According to DD-RSH-CAM, a tungsten interstitial defect (W_i) in B3 AlAs (remark: a lower state may be missing; a charge may not be stable; this method missed its lab check) has a q_max (stable charge states) of 3 e.
According to hybrid DFT (HSE06), an oxygen interstitial defect (O_i) in monoclinic As2Se3 in P2_1/c (remark: a lower state may be missing; this method missed its lab check) has a (2-/0) CTL above the VBM of 1.55 eV and a (2-/0) CTL below the CBM of 0.51 eV.
According to B2GP-PLYP-D3(BJ)//ωB97X-D3(BJ), the gas-phase dissociative ionization e⁻ + Ge(CH2SiMe3)Cl3 → Ge(CH2SiMe3)Cl2 + Cl⁺ + 2 e⁻ (remark: not checked against measurements) has a thermochemical reaction threshold ΔE(0 K) of 16.86 eV.
According to HSE06 ΔSCF, an O atom (bonded to 2 Hf at 2.03 to 2.17 Å and 1 Zr at 2.12 Å; 5.8 Å into the orthorhombic Hf0.5Zr0.5O2 from the interface) in a stack of orthorhombic-phase (100) Hf0.5Zr0.5O2 on top of a-Al2O3 (remark: atoms' shifts narrowly missed their lab check; one small model of the interface; the alloy is an ordered stand-in) has an O 1s core-level shift (CLS) from the average BE inside the orthorhombic Hf0.5Zr0.5O2 layer of -0.19 eV.
According to DFT (r2SCAN), vacancy-mediated aluminum self-diffusion in intermetallic Al3Sc in Pm-3m (host-atom diffusion) has a defect relaxation volume in the ground state of -0.7 Å^3 and a V_rel (saddle point) of 2.7 Å^3.
At the hybrid DFT (HSE06) level, an O vacancy near the interface of monoclinic HfO2(001) on amorphous SiO2 (0.5 Å into the monoclinic HfO2 from interface 2) (remark: one site in one model; shallow levels aren't counted; includes a wider rearrangement of the stack) shows a most stable charge state for EF at the valence band maximum of monoclinic HfO2 of 2 e and a stable charge with the Fermi level at the CBM of monoclinic HfO2 of -1 e.
At the DFT (PBEsol) level, yttrium and niobium co-doped ZrO2, monoclinic P21/c polymorph, 6.25% and 6.25% of cation sites respectively (coherent with the (001) plane of the polar phase at 0% biaxial strain, in its own most stable orientation, one SQS supercell (Zr28Y2Nb2O64)) (remark: not checked against measurements) shows a shortest edge length of the pseudo-cubic unit cell of 5.059 Å, a pseudocubic lattice parameter bpc, with apc ≤ bpc ≤ cpc of 5.262 Å and a longest cell edge in the pseudocubic setting of 5.286 Å.
At the r2SCAN-D4/SMD//B3LYP-D4 with 12 explicit outer waters level, the aqueous half-reaction [CoF2(H2O)4]⁺ + e⁻ ⇌ [CoF2(H2O)4] (remark: the method's mean absolute error on like measurements is 0.30 V) shows a standard reduction potential on the SHE scale of 1.01 V.
According to r2SCAN on r2SCAN+rVV10 geometries, a C atom (bonded to H and 2 C; one of 5 alike) of intact adsorbed PhSH on dried amorphous SiO2 surface with strained, exposed Si and a free OH density of 1.4 nm⁻² (surface concentration Γ = 0.69 nm⁻²) (remark: one small patch, and a learned potential made the glass; the surface is metastable, as it has a lower form) has a ground-state partial charge on C from Bader analysis of 0.00 e, a final-state partial charge on C from Bader analysis, including the charge of the core hole of -1.22 e, a number of electrons gained by the adsorbate on core-hole formation from Bader analysis, which overestimates the charge transfer of 0.09 and a highest minus lowest initial-state C 1s core-level shift (CLS) among like atoms of 0.33 eV.
At the HSE06 on r2SCAN geometries level, a Zn atom (neighbours O at 1.95, 1.96 and 2.03 Å; H at 1.70 Å; nearest metal Zn at 2.68 Å; 1.7 Å from the defect) at interstitial H (charge -1; as H on metal; nearest metals Zn at 1.7 Å, In at 1.9 Å, Zn at 2.5 Å, In at 2.9 Å and Zn at 3.2 Å) in a-InGaZnO (In:Ga:Zn = 1:1:4) (remark: such values missed their lab check; a learned potential made the glass; usually not the lowest form at this charge) shows a C_Q (e²qQ/h) of ⁶⁷Zn of 36.7 MHz and a quadrupolar asymmetry parameter ηQ of 0.30.
At the HSE06 ΔSCF on r2SCAN+rVV10 geometries level, an F atom (bonded to Mo; F-Mo 1.85 Å) of intact adsorbed MoF6 on bare α-Al2O3(0001) (coverage 0.73 per nm²) (remark: its lab check passed, but had no case like this; partly dissociated, with a bond stretched by over 18%; at best metastable, as a reacted form is lower; a bond of the surface opens; less sure, as electrons probably drifted into a level that the hole pulls down; a charge-transfer final state, so the main line may lie higher) shows a F 1s core ionization energy (relative to the vacuum level of the surface with no adsorbate, calibrated using one experimental peak) of 690.00 eV.
According to r2SCAN+rVV10, pseudomorphic Ru on Zn(0001) (1 monolayer) has an electronic work function (EWF) of 5.47 eV, a nearest-neighbour distance between first-layer atoms and substrate Zn atoms of 2.62 Å, an average Bader charge of the first-layer atoms of -0.15 e, a magnitude of the Hirshfeld spin population N↑ − N↓ per atom in the top layer of 0.73 μ_B and a d-band center of the topmost atomic layer (EF = 0) of -1.46 eV.
At the ωB97M-V//ωB97X-D3(BJ) level, gaseous VF4 (name: vanadium tetrafluoride) shows a V 3d weight in the excess-electron MO of the relaxed anion of 74 %, a F 2p weight in the excess-electron MO of the relaxed anion of 20 %, a fraction of the relaxed anion's excess-electron orbital outside the occupied free-atom shells of 6 % and an RMS radius of the excess-electron orbital in the relaxed anion of 1.1 Å.
According to scalar-relativistic CCSD(T), an isolated pair of neutral Ca and Bi atoms (lowest electronic state found, relative to the separate atoms) (remark: not checked against measurements) has a potential energy of interaction with the atoms 0.4 Å apart of 4401.7 eV, a potential energy of interaction with the atoms 0.45 Å apart of 3126.5 eV, a potential energy of interaction with the atoms 0.5 Å apart of 2290.1 eV, a potential energy of interaction with the atoms 0.6 Å apart of 1306.9 eV, a potential energy of interaction with the atoms 0.7 Å apart of 771.3 eV and a potential energy of interaction with the atoms 0.8 Å apart of 475.2 eV.
At the r2SCAN+rVV10 level, wurtzite-structure AlN with 12.5% of its cation sites occupied by B (σ = 0, single SQS configuration, Al42B6N48) (remark: not checked against measurements) shows an a-axis length of 3.039 Å and a lattice constant c of 4.877 Å.
At the ωB97M-V/SMD//B3LYP-D4 with no outer waters level, [Co(NO3)2(H2O)3] in water (distorted pentagonal bipyramidal, quartet, ligand bound by 4 O; ligand, in any protonation state: nitrate) shows a lowest Wiberg bond order from Co to the ligand's O of 0.12, a highest Wiberg bond order from Co to the ligand's O of 0.14, a minimum Co–water Wiberg bond order of 0.15 and a largest Co–O(water) Wiberg bond index of 0.16.
According to optB88-vdW//rev-vdW-DF2, Co(CH2CHCH2)(CO) adsorbed on (100)-oriented CoSi with Co/Si termination after predeposition of 12.8 Si atoms/nm² (1.17 nm² surface supercell) (remark: the same calculation in rev-vdW-DF2 missed its lab check on clean surfaces) has an E_f (vs. Co(s), CH4(g), H2O(g), H2(g)) of 3.41 eV and a change in adsorbate binding energy from the clean surface (positive = weakened, negative = strengthened) of 0.29 eV.
At the r2SCAN on r2SCAN+rVV10 geometries level, a t-HfO2 (101) slab in vacuum (P42/nmc, 6 cation layers) (indexed using lattice constants 3.6 × 3.6 × 5.2 Å, uncoated, 1 V_O and 2 Hf-site Y per lateral cell of 45 Å², dopants confined to the outermost cation plane) (remark: not checked against measurements; the doped film is only metastable) shows a dopant solution energy (bixbyite Y2O3 consumed, monoclinic HfO2 formed) of -0.885 eV per Y and a doping-induced shift of the dopant-side vacuum level relative to the far-side vacuum level of -0.11 eV.
At the DFT (PBEsol) level, the Σ89 (850)[001] symmetric tilt grain boundary in fcc Ir (remark: the same calculation in r2SCAN missed its lab check) shows an EGB of 2.156 J m⁻².
At the r2SCAN+rVV10 level, CaZrO3 (perovskite) (biaxially strained (001) film, ε = 0%, Pnma structure, pseudocubic axes apc ≤ bpc) (remark: not checked against measurements) shows a unit-cell dimension a of 3.999 Å, a cell length b of 3.999 Å, a lattice parameter c of 4.003 Å, a V per formula unit of 63.99 Å^3, an average bond angle at the anions bridging octahedra of 144.9 deg and a maximum deviation from 90° of the angles between lattice vectors of 2.0 deg.
According to HSE06 ΔSCF on HSE06+D3(BJ) geometries, a W atom (bonded to 5 Se at 2.47 to 2.55 Å; 2.6 Å from the defect's centre; 3.0 Å into the monolayer WSe2 from the interface) at a Se vacancy (charge -2; 1.6 Å into the monolayer WSe2 from the interface) in a stack of a-HfO2/ML-WSe2 (remark: atoms' shifts narrowly missed their lab check; one small model of the interface) has a W 4f BE shift vs. the same atom without the defect of -1.40 eV.
At the hybrid DFT (HSE06) level, an O vacancy in amorphous In-Ga-Zn oxide (In:Ga:Zn = 3:2:1) (mean over 3 sites with 3 In + 1 Ga around the O site) (remark: a learned potential made the glass; probably too shallow; leaves out levels buried in the valence band; some of its traps are shallow in r2SCAN, and may ionise in a larger cell) shows an occupied KS defect level relative to the CBM, charge state 0 of -0.81 eV.
At the r2SCAN+rVV10 level, germanium-doped tetragonal-phase ZrO2 (P42/nmc), doping level 12.5% of cation sites (σ = 0, single SQS configuration, Zr28Ge4O64) (remark: this method missed its lab check; the tetragonal cell is distorted, and is tetragonal only on average) shows a one third of the trace of the static dielectric tensor at fixed strain of 35.7, a lowest principal static dielectric constant at constant strain of 18.8, a middle eigenvalue of the static dielectric tensor at fixed strain of 41.2 and a maximum principal value of the clamped static dielectric tensor (constant strain) of 47.2.
According to r2SCAN+rVV10, a short-circuited TiN(111)/Al0.67Sc0.33N(0001)/TiN(111) capacitor with a wurtzite film and Ti-terminated electrodes (8 cation planes thick, ordered alloy with zigzag chains of the rarer cation, rock-salt TiN strained to fit the film, abrupt single-domain model, with 1 N added for each outermost cation at its top interface, polarized toward the top interface) (remark: not checked against measurements) has a mean out-of-plane polar shift between the cation and anion sublattices in the bulk of 0.50 Å.